| Crystal | System | Method | Remark | Result |
|---|---|---|---|---|
| Na + Ir system (two neutral atoms in free space) | pair potential normalized to the Coulomb repulsion of the bare nuclei, lowest electronic state obtained | scalar-relativistic r²SCAN | not checked against measurements | screening function φ(0.6 Å) 0.0336; screening function φ(0.7 Å) 0.0229; screening function φ(0.8 Å) 0.0160 |
| Ru + Ir system (two neutral atoms in free space) | pair potential normalized to the Coulomb repulsion of the bare nuclei, lowest electronic state obtained | scalar-relativistic r²SCAN | not checked against measurements | screening function φ(0.9 Å) 0.00741; screening function φ(1 Å) 0.00491 |
| an isolated pair of neutral Si atoms | lowest electronic state found, the interaction energy over the bare nuclei's repulsion | scalar-relativistic r²SCAN | not checked against measurements | screening function φ(0.125 Å) 0.444; screening function φ(0.15 Å) 0.392; screening function φ(0.2 Å) 0.306; screening function φ(0.25 Å) 0.240; screening function φ(0.3 Å) 0.193; screening function φ(0.35 Å) 0.159 |
| F + Co system (two neutral atoms in free space) | pair potential normalized to the Coulomb repulsion of the bare nuclei, lowest electronic state obtained | scalar-relativistic r²SCAN | not checked against measurements | screening function φ(0.125 Å) 0.417; screening function φ(0.15 Å) 0.361; screening function φ(0.2 Å) 0.273; screening function φ(0.25 Å) 0.212; screening function φ(0.3 Å) 0.170; screening function φ(0.35 Å) 0.138 |
| Ag + Ir system (two neutral atoms in free space) | pair potential normalized to the Coulomb repulsion of the bare nuclei, lowest electronic state obtained | scalar-relativistic r²SCAN | not checked against measurements | screening function φ(0.4 Å) 0.0619; screening function φ(0.45 Å) 0.0482; screening function φ(0.5 Å) 0.0382; screening function φ(0.6 Å) 0.0250; screening function φ(0.7 Å) 0.0167; screening function φ(0.8 Å) 0.0111 |
| Fe + Nb system (two neutral atoms in free space) | pair potential normalized to the Coulomb repulsion of the bare nuclei, lowest electronic state obtained | scalar-relativistic r²SCAN | not checked against measurements | screening function φ(0.6 Å) 0.0376; screening function φ(0.7 Å) 0.0240; screening function φ(0.8 Å) 0.0150; screening function φ(0.9 Å) 0.00955; screening function φ(1 Å) 0.00610; screening function φ(1.1 Å) 0.00384 |
| Zr + Ta system (two neutral atoms in free space) | pair potential normalized to the Coulomb repulsion of the bare nuclei, lowest electronic state obtained | scalar-relativistic r²SCAN | not checked against measurements; r2SCAN's free Zr atom has a configuration that isn't the lowest in CCSD(T); lacks spin-orbit coupling, which matters here | screening function φ(1.8 Å) -5.98e-06; screening function φ(2 Å) -0.000129 |
| H + Lu system (two neutral atoms in free space) | pair potential normalized to the Coulomb repulsion of the bare nuclei, lowest electronic state obtained | scalar-relativistic r²SCAN | not checked against measurements | screening function φ(1.3 Å) 0.000203; screening function φ(1.4 Å) -0.00155; screening function φ(1.5 Å) -0.00292 |
| N + Mn system (two neutral atoms in free space) | pair potential normalized to the Coulomb repulsion of the bare nuclei, lowest electronic state obtained | scalar-relativistic r²SCAN | not checked against measurements | screening function φ(0.125 Å) 0.431; screening function φ(0.15 Å) 0.377; screening function φ(0.2 Å) 0.288; screening function φ(0.25 Å) 0.222; screening function φ(0.3 Å) 0.175; screening function φ(0.35 Å) 0.142 |
| an isolated pair of neutral K and Sn atoms | lowest electronic state found, the interaction energy over the bare nuclei's repulsion | scalar-relativistic r²SCAN | not checked against measurements | screening function φ(2 Å) 0.000618; screening function φ(2.2 Å) 0.000297; screening function φ(2.4 Å) 4.02e-05; screening function φ(2.6 Å) -0.000137; screening function φ(2.8 Å) -0.000253 |
| an isolated pair of neutral Rh and La atoms | lowest electronic state found, the interaction energy over the bare nuclei's repulsion | scalar-relativistic r²SCAN | not checked against measurements | screening function φ(0.8 Å) 0.0145; screening function φ(0.9 Å) 0.0101; screening function φ(1 Å) 0.00686 |
| Mn + Zn system (two neutral atoms in free space) | pair potential normalized to the Coulomb repulsion of the bare nuclei, lowest electronic state obtained | scalar-relativistic r²SCAN | not checked against measurements | screening function φ(0.25 Å) 0.186; screening function φ(0.3 Å) 0.144; screening function φ(0.35 Å) 0.115; screening function φ(0.4 Å) 0.0924; screening function φ(0.45 Å) 0.0715; screening function φ(0.5 Å) 0.0557 |
| an isolated pair of neutral O and Ca atoms | lowest electronic state found, the interaction energy over the bare nuclei's repulsion | scalar-relativistic r²SCAN | not checked against measurements | screening function φ(0.8 Å) 0.0250; screening function φ(0.9 Å) 0.0157; screening function φ(1 Å) 0.00985; screening function φ(1.1 Å) 0.00595; screening function φ(1.2 Å) 0.00314; screening function φ(1.3 Å) 0.000948 |
| H + Sb system (two neutral atoms in free space) | pair potential normalized to the Coulomb repulsion of the bare nuclei, lowest electronic state obtained | scalar-relativistic r²SCAN | not checked against measurements | screening function φ(0.05 Å) 0.648; screening function φ(0.07 Å) 0.566; screening function φ(0.1 Å) 0.470; screening function φ(0.125 Å) 0.406; screening function φ(0.15 Å) 0.355; screening function φ(0.2 Å) 0.283 |
| an isolated pair of neutral H and Fe atoms | lowest electronic state found, the interaction energy over the bare nuclei's repulsion | scalar-relativistic r²SCAN | not checked against measurements | screening function φ(0.05 Å) 0.698; screening function φ(0.07 Å) 0.619; screening function φ(0.1 Å) 0.524; screening function φ(0.125 Å) 0.463; screening function φ(0.15 Å) 0.412; screening function φ(0.2 Å) 0.331 |
| K + Nb system (two neutral atoms in free space) | pair potential normalized to the Coulomb repulsion of the bare nuclei, lowest electronic state obtained | scalar-relativistic r²SCAN | not checked against measurements | screening function φ(2 Å) 0.000420; screening function φ(2.2 Å) 0.000149; screening function φ(2.4 Å) -3.92e-06; screening function φ(2.6 Å) -9.49e-05 |